With r2SCAN, we obtain for hexagonal GaP a shear modulus (Hill average) of 58.14 GPa, a Young's modulus (Hill average) of 143.0 GPa, an energy relative to the zinc blende structure of 10.23 meV/atom, a Poisson's ratio (Hill average) of 0.230 and a Vickers hardness (empirical estimate) of 8.778 GPa. In the lab, GaP (F-43m) shows a shear modulus of 56.5 GPa, a Young's modulus of 140 GPa and a Poisson's ratio of 0.31 (single crystal). In the lab, GaP (zinc-blende, F-43m) shows a Knoop hardness of 950 kgf/mm².
Calculations on the Ta-Nb-V compound TaNb3V (Cm, no. 8) with PET-MAD-S 1.6 (machine-learned potential) yield a shear modulus (Hill average) of 23.49 GPa, a Young's modulus (Hill average) of 66.44 GPa, a highest zone-centre vibration of the computed cell of 193.2 cm⁻¹, an energy of mixing from TaNb4 and TaV4 in the I4/m structure of 17.46 meV/atom, a Poisson's ratio (Hill average) of 0.414 and a longitudinal speed of sound in a polycrystal of 4.049 km/s.
With PET-OMAD-S+D3(BJ) (machine-learned potential), we obtain for magnesium cadmium zinc oxide (Mg2CdZnO4) (I-42m, no. 121) a shear modulus (Hill average) of 33.88 GPa, a Young's modulus (Hill average) of 93.22 GPa, an elastic constant C11 of 154.4 GPa, an elastic constant C12 of 113.5 GPa, an elastic constant C13 of 113.8 GPa and an elastic constant C33 of 137.3 GPa.
Calculations on calcium gold nitride (Ca2AuN) (R-3m, no. 166) with PBEsol yield a shear modulus (Hill average) of 32.14 GPa, a Young's modulus (Hill average) of 82.15 GPa, an elastic constant C11 of 106.8 GPa, an elastic constant C12 of 36.38 GPa and an elastic constant C13 of 39.72 GPa.